Computed values

Crystal & Symmetry & Theory & Elastic constant C44 [GPa] \\
\hline
Li2ScTiRh4 & R-3m & PET-OMat-S (machine-learned potential) & 51.37 \\